Computed values

Task: estimate the DFT (PBEsol) result for orthorhombic Ba₃Ti₂O₇ in Fmm2 (-1% equibiaxial strain in (001)).
Answer: longest Ti bond length in the first coordination shell 2.077 angstrom and out-of-plane strain ε⊥ for the (001) orientation 0.604 %